First-principles data

Task: estimate the r2SCAN+rVV10 result for the reaction Si-Si + H2S → Si-SH + H-Si of one molecule with one Si-Si bond in hydrogenated amorphous silicon, with 10% H (modelled as H12Si108) (lowest found in a search over such bonds) (remark: this method missed its lab check on reaction energies; a learned potential made the glass; some cells of the glass have a lower form; includes a settling of the glass itself).
Answer: product-state energy with the free molecule plus empty glass as the zero of energy (negative = more stable) -1.95 eV

Q: What does r2SCAN+rVV10 give for the etch step *Ga + *NH2 + HBr(g) → *Ga-Br + NH3(g) (HBr turning NH2 into NH3) on GaN(0001), with NH2 on three in four of the top Ga atoms and NH3 on the rest (1.05 nm² cell) (remark: not checked against measurements; the polar slab has an unscreened field)?
A: The lowest reaction energy found among the sites, separated reactants to separated products is -1.29 eV and the ΔE$_{rxn}$ (separated reactants → adsorbed products, before desorption) is -0.78 eV.